Simulation summary

We ran r2SCAN on VTiGe (No. 139) and found that its theoretical density is 6.30 g/cc, its signed distance to the hull of all other phases (positive above) is -28 meV per atom, its E$_{coh}$ is 5.05 eV/atom and its DOS at E$_{F}$ is 0.44 per eV per atom. When GeV$_{2}$MoO$_{10}$ (No. 4) is calculated with r2SCAN+U, the theoretical density is 3.51 g/cc and the signed distance to the hull of all other phases (positive above) is 23 meV per atom. We ran r2SCAN on TiTh$_{2}$C$_{2}$Se$_{2}$ (No. 139) and found that its theoretical density is 8.67 g/cc, its signed distance to the hull of all other phases (positive above) is 94 meV per atom, its E$_{coh}$ is 6.55 eV/atom and its DOS at E$_{F}$ is 0.15 per eV per atom. When AcGe2 (I41/amd) is calculated with r2SCAN, the theoretical density is 7.86 g/cc, the signed distance to the hull of all other phases (positive above) is -16 meV per atom, the E$_{coh}$ is 4.47 eV/atom and the DOS at E$_{F}$ is 0.39 per eV per atom. We ran r2SCAN+U on Ni3V2O8 (Pmna) and found that its theoretical density is 4.85 g/cc and its signed distance to the hull of all other phases (positive above) is 18 meV per atom. Experiment gives Ni3V2O8 (Cmce) a density of 4.86 g/cm³ (powder, X-ray density, X-ray and neutron diffraction). When La4O4NF (P2/m) is calculated with r2SCAN, the theoretical density is 6.39 g/cc, the signed distance to the hull of all other phases (positive above) is 37 meV per atom and the E$_{coh}$ is 6.63 eV/atom. We ran r2SCAN on Ti7N8 (Fm-3m) and found that its theoretical density is 5.01 g/cc, its signed distance to the hull of all other phases (positive above) is 27 meV per atom, its E$_{coh}$ is 6.56 eV/atom and its DOS at E$_{F}$ is 0.33 per eV per atom. When cubic perovskite CuRbF$_{3}$ is calculated with r2SCAN, the theoretical density is 5.06 g/cc, the E$_{coh}$ is 3.80 eV/atom and the DOS at E$_{F}$ is 0.20 per eV per atom. When Ta$_{2}$Zn$_{2}$NF$_{11}$ (No. 123) is calculated with r2SCAN, the theoretical density is 4.74 g/cc, the signed distance to the hull of all other phases (positive above) is 53 meV per atom and the E$_{coh}$ is 4.97 eV/atom. When Sc6Se5S (C2/m) is calculated with r2SCAN, the theoretical density is 4.80 g/cc, the signed distance to the hull of all other phases (positive above) is 14 meV per atom, the E$_{coh}$ is 5.20 eV/atom and the DOS at E$_{F}$ is 0.12 per eV per atom. We ran LDA on HgPd$_{5}$ (No. 12) and found that its theoretical density is 13.61 g/cc, its signed distance to the hull of all other phases (positive above) is 34 meV per atom and its DOS at E$_{F}$ is 1.50 per eV per atom. When Al$_{5}$Ir$_{2}$Ni$_{5}$Si$_{3}$ (No. 25) is calculated with r2SCAN, the theoretical density is 7.98 g/cc, the signed distance to the hull of all other phases (positive above) is 52 meV per atom, the E$_{coh}$ is 5.28 eV/atom and the DOS at E$_{F}$ is 0.23 per eV per atom.